C2 Mo2 Nb1 [R-3m, No. 166] by r²SCAN → density of states within about 0.2 eV of the Fermi level 0.496 states/eV per atom
C1 Ge4 Si7 [Pm, No. 6] by PET-OMAD-S (machine-learned potential) → elastic Debye temperature 461.2 K
Co1 Ge4 Ni2 [C2/m, No. 12] by GGA-PBEsol → volume 13.8 Å³ per atom
Cs1 K3 S2 [P-4m2, No. 115] by vdW-DF-C09 → hole mass (harmonic mean over directions) 1.984 m_e, shear modulus (Hill average) 6.97 GPa, Young's modulus (Hill average) 18.83 GPa, elastic constant C11 31.12 GPa, elastic constant C12 19.14 GPa
Lu2 Ni1 S4 [Fd-3m, No. 227] by PET-OMat-S (machine-learned potential) (remark: not the ground state) → shear modulus (Hill average) 15.53 GPa, Young's modulus (Hill average) 43.08 GPa, elastic constant C11 87.92 GPa, elastic constant C12 51.01 GPa, elastic constant C44 13.84 GPa, Poisson's ratio (Hill average) 0.387
C2 N4 Si1 [Pn-3m, No. 224], +3% biaxial strain in the (001) plane by HSE (remark: doubtful) → electron effective mass 2.39 electron masses
TaVAl6 [Cmmm], -1% biaxial strain in the (010) plane by GGA-PBEsol → density of states within about 0.4 eV of the Fermi level 0.244 states/eV per atom, energy relative to the unstrained cell 3.328 meV/atom, mean in-plane stress, positive in tension -3.559 GPa
Br1 Cr1 Te1 [C2/m, No. 12] by HLE17 → magnetic moment 1.00 μB per atom
Cd2 Hg1 Mg2 Te5 [Cm, No. 8], +2% biaxial strain in the (001) plane, other dimensions held by HSE → theoretical smallest direct gap 1.587 eV
ScIr2Cd [Fm-3m] by PET-OMat-S (machine-learned potential) → lowest optical phonon at the zone centre (negative if imaginary) 109.1 cm⁻¹
Co1 Fe2 Mn4 Ni3 Pd2 [I4mm, No. 107] by DFT-LDA → theoretical band gap 0.00 eV
ZrS2O8 [C2/m], on the lattice of PtS2O8 by r2SCAN+rVV10 → theoretical smallest direct gap 4.084 eV